DFT results

Q: What does PET-OMat-S (machine-learned potential) give for Pb2ZnS2Se in P-3m1?
A: The volume is 24.1 Å³/atom.

Task: estimate the RPBE result for rhombohedral F12LiNaSb2 in R-3m, #166.
Answer: volume 18.7 Å³/atom